| compound | space group | theory | room-temperature resistivity [μΩ-cm] |
|---|---|---|---|
| SrRh$_2$B$_2$ | #70 | r²SCAN | 37.0 |
| ScRh$_3$B | #221 | r²SCAN | 28.0 |
| CaGe | #63 | r²SCAN | 36.0 |
| CaNiGe | #129 | r²SCAN | 35.0 |
| ordered Ba$_{0.5}$Sr$_{0.5}$Si | #38 | r²SCAN | 51.0 |
| LaCuGe$_2$ | #63 | r²SCAN | 36.0 |
| Ba5Ga5Sn | P-6m2 | PBEsol with spin–orbit coupling | 94.0 |
| LaMg$_2$Sb$_2$ | #164 | PBEsol with spin–orbit coupling | 48.0 |
| L21 MgNi$_2$Sn | - | r²SCAN | 8.5 |
| NbSn$_2$ | #70 | r²SCAN | 130.0 |
| Pd$_4$Se | #114 | r²SCAN | 54.0 |
| ThCu$_2$Si$_2$ | #139 | r²SCAN | 25.0 |